{"formula": "interstitial O at the coincidence interface of tetragonal MoSi2(110) with N-terminated TiN(111)", "case": "solute coverage 1 atom per 0.71 nm², 4:9 coincidence cell, 0.1° rotation, TiN strained 0.9% and 0.6%", "xc": "DFT-PBEsol", "remark": "the same calculation in r2SCAN missed its lab check; an idealized interface, with no sites tried inside the TiN; the fracture surfaces are metastable", "change in ideal work of separation per segregant atom, Rice-Wang thermodynamic model, segregant on the MoSi2 fracture surface (negative if embrittling) [eV]": -2.17}
{"formula": "interfacial Mo in the Cu(111)/Ti-TiN(111) coincidence interface (Ti-terminated TiN)", "case": "solute coverage 1 atom per 0.66 nm², 4:3 coincidence cell, 30° rotation, TiN strained -2.4% and -2.4%", "xc": "RPBE", "remark": "the same calculation in r2SCAN missed its lab check; an idealized interface, with no sites tried inside the TiN; the conductor would break within itself first", "change in ideal work of separation per segregant atom, Rice-Wang thermodynamic model, segregant on the TiN fracture surface (negative if embrittling) [eV]": 1.04}
{"formula": "Ni at the coincidence interface of Mo(110) with N-terminated wurtzite AlN(000-1)", "case": "one solute atom per 0.84 nm², matched at 6:5 surface cells, rotated by 19.5°, AlN strained by 1.4% and -0.6%", "xc": "DFT (r2SCAN)", "remark": "this method missed its lab check; an idealized interface, with no sites tried inside the AlN", "change in ideal work of separation per segregant atom, Rice-Wang thermodynamic model, segregant on the Mo fracture surface (negative if embrittling) [eV]": 0.20, "change in work of separation per unit area (solute on the Mo fracture surface) [J/m²]": 0.04}
{"formula": "Ti replacing Si at the Σ11 (113)[1-10] STGB in fluorite-structure NiSi2", "case": "A = 0.72 nm² per solute", "xc": "DFT-PBEsol", "remark": "not checked against measurements; the cut leaves faces that lie above the crystal's plain ones", "change in Griffith work of interfacial separation per solute atom (Rice-Wang, negative if embrittling), solute at the energetically preferred site on either fracture surface [eV]": 1.02}
{"formula": "rhodium at the Σ19 (116)[1-10] symmetric tilt boundary of body-centered cubic Mo", "case": "A = 0.61 nm² per solute", "xc": "DFT-PBEsol", "remark": "only its sign in r2SCAN was checked against measurements", "change in Griffith work of interfacial separation per solute atom (Rice-Wang, negative if embrittling), solute kept at the site where cleavage finds it [eV]": 0.13}
{"formula": "fcc Ir symmetric tilt Σ5 (310)/[001] GB with Pd solute", "case": "A = 0.94 nm² per solute", "xc": "DFT (r2SCAN)", "remark": "only its sign was checked against measurements", "change in Griffith work of interfacial separation per solute atom (Rice-Wang, negative if embrittling), solute at the energetically preferred site on either fracture surface [eV]": -0.68, "Δ(2γ_int), solute at its most stable site on either fracture surface [J/m²]": -0.12}
{"formula": "Mn substituting for Si at the Σ5 (310)[001] symmetric tilt grain boundary in fluorite CoSi2", "case": "one solute atom per 0.89 nm²", "xc": "DFT (r2SCAN)", "remark": "not checked against measurements; the fracture surfaces are metastable; the host has moments that may be an artifact", "change in Griffith work of interfacial separation per solute atom (Rice-Wang, negative if embrittling), solute at the energetically preferred site on either fracture surface [eV]": -0.67, "Δ(2γ_int), solute at its most stable site on either fracture surface [J/m²]": -0.12, "energy to transfer the solute from a substitutional site in bulk CoSi2 to its most stable site on either fracture surface [eV]": -1.66}
{"formula": "Cl at the [0001] Σ13 (31-40) symmetric tilt grain boundary in hcp Ru", "case": "A = 0.83 nm² per solute", "xc": "DFT-PBEsol", "remark": "only its sign in r2SCAN was checked against measurements", "change in Griffith work of interfacial separation per solute atom (Rice-Wang, negative if embrittling), solute at the energetically preferred site on either fracture surface [eV]": -4.50}
{"formula": "IrAl (CsCl prototype), Σ5 (310)[001] symmetric tilt GB, Mo on Al site", "case": "A = 0.85 nm² per solute", "xc": "RPBE", "remark": "not checked against measurements", "change in Griffith work of interfacial separation per solute atom (Rice-Wang, negative if embrittling), solute at the energetically preferred site on either fracture surface [eV]": 0.46}
{"formula": "magnesium substituted for silicon at the (112)[1-10] symmetrical tilt grain boundary in C11b-structured MoSi2", "case": "A = 0.82 nm² per solute", "xc": "RPBE", "remark": "not checked against measurements", "change in Griffith work of interfacial separation per solute atom (Rice-Wang, negative if embrittling), solute at the energetically preferred site on either fracture surface [eV]": -0.62}
{"formula": "In at the Ru(0001)/O-terminated α-quartz SiO2(0001) coincidence interface", "case": "solute coverage 1 atom per 0.82 nm², 13:4 coincidence cell, 13.9° rotation, SiO2 strained -0.9% and -0.9%", "xc": "DFT (r2SCAN)", "remark": "this method missed its lab check; an idealized interface, with no sites tried inside the SiO2; the fracture surfaces are metastable; the bare oxygen-rich face may have a lower form", "change in ideal work of separation per segregant atom, Rice-Wang thermodynamic model, segregant on the Ru fracture surface (negative if embrittling) [eV]": -0.65, "change in work of separation per unit area (solute on the Ru fracture surface) [J/m²]": -0.13}
{"formula": "Mn substituting for Co at the coincidence interface of Si-terminated CoSi2(111) with Ru(0001)", "case": "one solute atom per 0.86 nm², matched at 7:13 surface cells, rotated by 5.2°, Ru strained by 2% and 2%", "xc": "DFT (r2SCAN)", "remark": "this method missed its lab check; an idealized interface, with no sites tried inside the Ru; the conductor would break within itself first", "change in ideal work of separation per segregant atom, Rice-Wang thermodynamic model, segregant on the Ru fracture surface (negative if embrittling) [eV]": 1.11, "change in work of separation per unit area (solute on the Ru fracture surface) [J/m²]": 0.21}
{"formula": "Pd on a Cu site at the Σ5 (310)[001] symmetric tilt grain boundary of θ-phase CuAl2", "case": "A = 0.91 nm² per solute", "xc": "DFT (r2SCAN)", "remark": "not checked against measurements", "change in Griffith work of interfacial separation per solute atom (Rice-Wang, negative if embrittling), solute kept at the site where cleavage finds it [eV]": 0.15, "change in ideal work of separation per area, solute remaining where cleavage leaves it [J/m²]": 0.03, "surface segregation energy from a substitutional site in bulk CuAl2, solute left at its as-cleaved site (negative if bound) [eV]": 0.09}
{"formula": "Ta at the coincidence interface of Ru(0001) with N-terminated WC-type TaN(0001)", "case": "one solute atom per 1.01 nm², matched at 16:13 surface cells, rotated by 13.9°, TaN strained by 2.2% and 2.2%", "xc": "RPBE", "remark": "the same calculation in r2SCAN missed its lab check; an idealized interface, with no sites tried inside the TaN; the fracture surfaces are metastable", "change in ideal work of separation per segregant atom, Rice-Wang thermodynamic model, segregant on the Ru fracture surface (negative if embrittling) [eV]": 1.20}
{"formula": "interstitial O at the coincidence interface of RuAl(110) with O-terminated α-quartz SiO2(0001)", "case": "one solute atom per 1.26 nm², matched at 10:6 surface cells, rotated by 0°, SiO2 strained by 1.1% and -1%", "xc": "DFT (r2SCAN)", "remark": "this method missed its lab check; an idealized interface, with no sites tried inside the SiO2; the partner has distorted; may not be fully relaxed; the host has moments that may be an artifact; the interface was relaxed in a higher electronic state; the conductor would break within itself first; the fracture surfaces are metastable; the bare oxygen-rich face may have a lower form", "change in ideal work of separation per segregant atom, Rice-Wang thermodynamic model, segregant on the RuAl fracture surface (negative if embrittling) [eV]": -0.93, "change in work of separation per unit area, solute on the RuAl fracture surface [J/m²]": -0.12}
{"formula": "Si impurity at a coherent Ir(111)–Ru(0001) interface", "case": "1 solute per 0.77 nm², 1:1 surface unit cell match, twist angle 0°, Ru strain 0.5% and 0.5%", "xc": "DFT-PBEsol", "remark": "the same calculation in r2SCAN missed its lab check; an idealized interface, with no sites tried inside the Ru; the conductor would break within itself first", "change in ideal work of separation per segregant atom, Rice-Wang thermodynamic model, segregant on the Ir fracture surface (negative if embrittling) [eV]": -0.83}
{"formula": "substitution of Si by Sb at the coincidence interface formed by the Si-terminated (111) surface of CoSi2 and the Ta-terminated (0001) surface of WC-type TaN", "case": "solute coverage 1 atom per 0.86 nm², 7:12 coincidence cell, 10.9° rotation, TaN strained -2.2% and -2.2%", "xc": "RPBE", "remark": "the same calculation in r2SCAN missed its lab check; an idealized interface, with no sites tried inside the TaN; the conductor would break within itself first", "change in ideal work of separation per segregant atom, Rice-Wang thermodynamic model, segregant on the CoSi2 fracture surface (negative if embrittling) [eV]": -1.89}